CsK2F3 (P-3m1) was studied in PET-MAD-S 1.6+D3(BJ) (machine-learned potential), where its bulk modulus equals 33 GPa.

Measurements on CdO (Fm-3m) find a bulk modulus of 140 GPa. Within LDA, rock salt cadmium oxide is found to have a bulk modulus of 165 GPa.

PaAsSe (P4/nmm) was studied in PBEsol, where its bulk modulus equals 107 GPa.

Sr3NiSb2O9 (P-3m1) was studied in PET-OMat-S (machine-learned potential), where its bulk modulus equals 132 GPa.

MnIrZn4 (C2/m) was studied in SevenNet-0 (machine-learned potential), where its bulk modulus equals 125 GPa.

Mn3Co2 (C2/c) was studied in PBEsol, where its bulk modulus equals 309 GPa.

Within SevenNet-0 (machine-learned potential), Ru2CuAl4 (R-3m) is found to have a bulk modulus of 152 GPa.

Mo3Ru4Ti (I4/mmm) was studied in r2SCAN, where its bulk modulus equals 267 GPa.

Ru2Ni9As (P4/mmm) was studied in PET-OMat-S (machine-learned potential), where its bulk modulus equals 190 GPa.

Co3Pd2Pt3 (P3m1) was studied in MACE-MPA-0 (machine-learned potential), where its bulk modulus equals 201 GPa.

Within CHGNet 0.3.0 (machine-learned potential), C15 ScIr2 (Fd-3m) is found to have a bulk modulus of 227 GPa.

Mg2CdI6 (C2/m) was studied in MACE-MPA-0+D3(BJ) (machine-learned potential), where its bulk modulus equals 16 GPa.